First-principles data

compound, space group, theory, remark, highest zone-center phonon frequency [cm-1]
CaMg₅Bi₄, P-3m1, r2SCAN+rVV10, without LO-TO splitting, 242
Sr₃Mn₂FeO₉, P-3m1, r2SCAN+U, without LO-TO splitting, 687
Ba₄Zn₃F₁₄, P-62m, r2SCAN, without LO-TO splitting, 456
CaCrF6, R-3, r2SCAN+U, without LO-TO splitting, 632
ScIn2CrO6, R3, r2SCAN+U, without LO-TO splitting, 651
orpiment (arsenic(III) sulfide), -, r2SCAN+rVV10, without LO-TO splitting, 399
La₂MnCuAs₂O₂, P-4m2, r2SCAN, without LO-TO splitting, 423
LaPdGa₆, P4/mmm, r2SCAN, without LO-TO splitting, 253